{"formula": "PtPd5", "sg": "C2/m", "case": "neutral nitrogen interstitial, 36-atom cell, Pt-rich", "xc": "r2SCAN+SOC", "remark": "doubtful: it includes the strain energy of another functional's geometry", "formation energy E_f [eV]": 1.47}
{"formula": "SnGeSi4", "sg": "P3m1", "case": "neutral Si vacancy (site 7 of 8), 36-atom cell, from the pure elements", "xc": "LDA", "remark": "doubtful: it includes the strain energy of another functional's geometry", "formation energy E_f [eV]": 1.17}